Calculated properties

DFT-PBEsol predicts that Zr7C3N4 in R-3m (-1.5% uniaxial strain along [11-20]) has a V/N of 12.1 A^3/atom.
DFT-PBEsol predicts that ZrSeTe in I2₁2₁2₁ has a V/N of 34.2 A^3/atom.